orthorhombic TiV₂Mn intermetallic (space group Immm), (100) surface, film thickness 8.8 Å by DFT-r2SCAN (remark: doubtful) => density of states within about 0.2 eV of the Fermi level 0.885 states/eV per atom, spin polarisation near the Fermi level 21.10 %, largest spin moment on one atom 4.099 μB
tetragonal nickel antimonide Ni₈Sb (space group I4/mmm) by DFT-HSE06 => density of states within about 0.2 eV of the Fermi level 0.387 states/eV per atom, spin polarisation near the Fermi level -27.55 %, largest spin moment on one atom 0.708 μB